## gaseous GeHCl2⁻, singlet, anion of: dichlorogermyl radical
ωB97X-D3(BJ) results
Hirshfeld charge on the Ge atom: -0.07 e
Hirshfeld charge on the H atom: -0.15 e
Hirshfeld charge on each Cl atom: -0.39 e

## AlCl3 adsorbed on W(110), with half a layer of O in threefold hollows (2×1), coverage 0.88 per nm², intact
RPA@PBEsol//r2SCAN+rVV10 results
remark: not checked against measurements; counts from the monomer, though the vapour can be largely dimers; at best metastable, as a reacted form is lower in r2SCAN+rVV10
adsorption energy (negative if bound): -1.71 eV

## amorphous SiO2 film surface with an areal OH density of 4.1/nm², reaction O-H* + MoO2Cl2 → O-MoO2Cl* + HCl at a full inhibitor layer of CF3COOH (bound by CF3COOH + OH* → C2O2F3* + H2O; 3.4 per nm²), less one molecule per cell,, 1.45 nm² cell, gas at 10 Pa
transition-state theory on rev-vdW-DF2//r2SCAN+rVV10 results
remark: not checked against measurements; one patch of a glass that a learned potential made; the slab has a lower form; with estimated vibrations
Arrhenius activation energy of the reaction from the adsorbed state (400 °C): 0.98 eV
log10 of the rate constant of the reaction from the adsorbed state in s⁻¹ (400 °C): 4.2
log10 of the reverse rate constant in s⁻¹ (400 °C): 8.8
log10 of the reaction probability per collision (400 °C): -9.2

## 4H-SiC in P63mc, P on Si's site next to a vacancy of C, 4H polytype, charge 0, spin 1/2, on the quasi-cubic site of C and the quasi-cubic site of Si, about Cs symmetry, nucleus: P with 3 C at 1.85 to 1.86 Å, part of the defect, 3.13 Å from the atom with the most spin
PBEsol on HSE06 geometries results
net spin on the atom (in its Voronoi cell): 0.031 electrons

## low-density amorphous structure of InGaZnO4 at 5.24 grams per cubic centimetre, O atom (neighbours Ga at 1.78 Å (which has 4 O), Ga at 1.88 Å (5 O), Zn at 2.01 Å (4 O); 2.55 Å from the defect) at an O vacancy holding one H (charge -1; as H on metal; the missing O was bonded to 1 Ga and 2 Zn; nearest metals Zn at 1.6 Å, Ga at 1.7 Å, Zn at 2.1 Å, Zn at 2.8 Å and Zn at 3.7 Å)
HSE06 on r2SCAN geometries results
remark: such values missed their lab check; a learned potential made the glass; it may ionize in a larger cell; metals trap two of the electrons, and in HSE06 such forms are almost never as stable as charge +1; the sign means little, as η is near 1
quadrupole coupling C_Q of ¹⁷O: 3.78 MHz
field-gradient asymmetry η: 0.91

## gas-phase reaction H2O + SiH(NH2)3 → H2 + Si(OH)(NH2)3, second reactant: a molecular model of a hydride on nitride; surface modeled: silicon nitride
ωB97X-D3(BJ) results
H-O distance (reacting bond in the first reactant): 0.96 Å
H-O Mayer bond order (reacting bond in the first reactant): 1.00
Si-H distance (reacting bond in the second reactant): 1.49 Å
Si-H Mayer bond order (reacting bond in the second reactant): 0.95
Hirshfeld charge on the Si in the second reactant: 0.42 e

## 5-layer stack of BN in Ab Bc Cb Bc Ca stacking, sites lettered from the bottom, anions in capitals
optB86b-vdW results
remark: not checked against measurements
mean electrostatic potential at layer 2's atoms minus layer 1's (from the bottom): 161.1 mV
mean electrostatic potential at layer 3's atoms minus layer 2's (from the bottom): 5.9 mV
mean electrostatic potential at layer 4's atoms minus layer 3's (from the bottom): 1.2 mV
mean electrostatic potential at layer 5's atoms minus layer 4's (from the bottom): 114.4 mV

## Ge(111) terminated by one H atom per outermost Ge atom, reaction Ge-H* + SiMe3(NMe2) → Ge-SiMe3* + HNMe2 (ligand exchange on a hydrogen-ended surface), 1.25 nm² cell
HSE06-D3(BJ)//r2SCAN+rVV10 results
remark: not checked against measurements
activation barrier (from the adsorbed state): 1.02 eV
transition-state energy (relative to the separated reactants): 0.48 eV
reverse barrier (from the adsorbed products): 1.15 eV
overall barrier (largest rise from any state to a later one, desorption included): 1.02 eV